Computed values

With RPBE, we obtain for B interstitial at the coincidence-site interface between θ-CuAl$_{2}$(001) (Al-terminated) and WC-type TaN(0001) (Ta-terminated) (1 solute per 1.08 nm², 3:15 surface unit cell match, twist angle 15°, TaN strain 0.1% and -3.7%) (remark: not checked against measurements; an idealized interface, with no sites tried inside the TaN) a segregation energy from an interstitial site in bulk CuAl2 (negative if bound) (most stable site) of -0.57 eV.